Calculated properties

We ran r²SCAN on YAlB₄ (Pbam, No. 55) and found that its bulk modulus is 182 GPa.
We ran r²SCAN on CuTiS₃ (Pnma, No. 62) and found that its electrons per atom (filled shells, Cu 3d) is 9.5, its band centre from the Fermi level (filled shells, Cu 3d) is -2.75 eV, its electrons per atom (filled shells, Ti 3d) is 2.7, its band centre from the Fermi level (filled shells, Ti 3d) is -2.73 eV, its electrons per atom (filled shells, S 3p) is 4.6 and its band centre from the Fermi level (filled shells, S 3p) is -2.81 eV.